Calculated properties

crystal	symmetry	case	method	result
hexagonal Cs₂KCd₃P₃	P-62m, No. 189	temperature: 300	r2SCAN	largest eigenvalue of κ_lat (r2SCAN, phonon BTE, T = 300 K) 1.02 W m⁻¹ K⁻¹; lattice thermal conductivity along the least conductive direction at 300 K (BTE, r2SCAN) 0.57 W m⁻¹ K⁻¹; lattice thermal conductivity anisotropy ratio κ_max/κ_min at 300 K (BTE, r2SCAN) 1.78; Tr(κ_L)/3 of the isotopically pure material at 300 K (BTE, r2SCAN functional) 0.87 W m⁻¹ K⁻¹; mean relative spectral width of the phonon modes at 300 K from Boltzmann transport theory at the r²SCAN level 4.2 %; coherence fraction κ_C/(κ_P + κ_C) at 300 K from r2SCAN BTE calculations 15 %
tetragonal RaIn₂Po₄	I422, No. 97	temperature: 300	r2SCAN	largest eigenvalue of κ_lat (r2SCAN, phonon BTE, T = 300 K) 1.20 W m⁻¹ K⁻¹; Tr(κ_L)/3 of the isotopically pure material at 300 K (BTE, r2SCAN functional) 0.73 W m⁻¹ K⁻¹; 4-phonon to total scattering rate ratio for heat-carrying modes (phonon BTE, r2SCAN, 300 K) 13 %; MFP below which phonons contribute 50% of κ_lat at 300 K (r²SCAN, BTE) 9.7 nm; lattice thermal conductivity along the a axis at 300 K from the Boltzmann transport equation with r2SCAN 0.49 W m⁻¹ K⁻¹; κ_L along b at 300 K (r2SCAN, phonon BTE) 0.49 W m⁻¹ K⁻¹